crystal & space group & method & bulk modulus B [GPa] & measured \\
\hline
zinc-blende cadmium selenide & - & PET-OMAD-S+D3(BJ) (machine-learned potential) & 56 & CdSe (P63mc): bulk modulus 54 GPa (polycrystal, 298 K) \\
InAlO3 & R3m, No. 160 & MACE-MPA-0 (machine-learned potential) & 178 & - \\
zinc-blende GaP & F-43m & GFN1-xTB (tight binding) & 69 & bulk modulus 90 GPa (zincblende, 300 K) \\
ordered Mg0.5Zn0.5Sn2O5 & Amm2, No. 38 & DFT (r2SCAN) & 156 & - \\